{"compound": "orthorhombic Ca2BiNbO6", "space_group": "Amm2, No. 38", "method": "SevenNet-0+D3(BJ) (machine-learned potential)", "softest optical mode frequency at q = 0 (negative if unstable) [cm-1]": 37.78}
{"compound": "monoclinic YAlSi2O7", "space_group": "C2, No. 5", "method": "SevenNet-l3i5 (machine-learned potential)", "softest optical mode frequency at q = 0 (negative if unstable) [cm-1]": 102.7}